Computed values

Formula & Symmetry & Theory & Result & lab value \\
\hline
rhombohedral hafnium molybdenum carbide (HfMoC$_{2}$) & R-3m, rhombohedral & r²SCAN & density 10.99 g/cm³; energy above competing phases 111 meV/atom; cohesive energy 7.33 eV/atom; states at Fermi level 0.31 per eV per atom & - \\
tetragonal strontium platinum nitride (Sr$_{2}$PtN$_{2}$) & I4/mmm, tetragonal & r²SCAN & density 6.93 g/cm³; energy above competing phases 5 meV/atom; cohesive energy 4.53 eV/atom & - \\
tetragonal CdRb$_{2}$SiSe$_{4}$ & I-42m, tetragonal & r²SCAN+rVV10 & density 4.55 g/cm³; energy above competing phases 4 meV/atom; cohesive energy 3.36 eV/atom & - \\
hexagonal uranium cobalt silicide (U$_{2}$Co$_{3}$Si) & P6$_{3}$/mmc, hexagonal & r²SCAN & density 13.39 g/cm³; energy above competing phases -60 meV/atom; cohesive energy 5.35 eV/atom; states at Fermi level 0.83 per eV per atom & - \\
K3Tb(PO4)2 & P-3m1 & r²SCAN & density 3.67 g/cm³; energy above competing phases 28 meV/atom & - \\
orthorhombic calcium tin oxide (CaSnO$_{2}$) & Pmmn, orthorhombic & r²SCAN+rVV10 & density 4.37 g/cm³; energy above competing phases 219 meV/atom; cohesive energy 5.08 eV/atom & - \\
wurtzite-stannite CdCu$_{2}$SiS$_{4}$ & - & r²SCAN+rVV10 & density 4.35 g/cm³; energy above competing phases -16 meV/atom; cohesive energy 3.98 eV/atom & density 4.258 g/cm³ (wurtz-stannite, 300 K, X-ray) \\
tetragonal hafnium aluminum germanide (Hf$_{2}$Al$_{5}$Ge) & P4/mmm, tetragonal & r²SCAN & density 6.91 g/cm³; energy above competing phases 6 meV/atom; cohesive energy 4.74 eV/atom; states at Fermi level 0.21 per eV per atom & - \\
alpha-zinc thioaluminate & - & r²SCAN & density 3.27 g/cm³; energy above competing phases -27 meV/atom; cohesive energy 4.13 eV/atom & density 3.3 g/cm³ (spinel) \\
monoclinic barium rhodium fluoride (BaRhF$_{5}$) & C2/c, monoclinic & r²SCAN & density 4.39 g/cm³; energy above competing phases 118 meV/atom; cohesive energy 4.49 eV/atom & - \\
Cs2Hf2O5 & C2/m & r²SCAN & density 6.38 g/cm³; energy above competing phases 39 meV/atom; cohesive energy 6.17 eV/atom & - \\
tetragonal lithium barium nitride (LiBaN) & P4$_{2}$/mmc, tetragonal & r²SCAN & density 4.25 g/cm³; energy above competing phases 55 meV/atom; cohesive energy 3.29 eV/atom; states at Fermi level 0.04 per eV per atom & - \\
Ga2Ti2O7 & P21/c & r²SCAN & density 4.18 g/cm³; energy above competing phases 96 meV/atom; cohesive energy 5.82 eV/atom & - \\
olivine-type MgCaGeO$_{4}$ & - & r²SCAN & density 3.73 g/cm³; energy above competing phases 0 meV/atom; cohesive energy 5.40 eV/atom & - \\
rhombohedral Pu-Cu compound Pu$_{2}$Cu$_{7}$ & R-3m, rhombohedral & r²SCAN & density 11.18 g/cm³; energy above competing phases 8 meV/atom; cohesive energy 3.83 eV/atom; states at Fermi level 0.79 per eV per atom & - \\
rhombohedral calcium hafnium nitride (CaHf$_{4}$N$_{5}$) & R-3m, rhombohedral & r²SCAN & density 11.31 g/cm³; energy above competing phases 18 meV/atom; cohesive energy 7.01 eV/atom; states at Fermi level 0.25 per eV per atom & - \\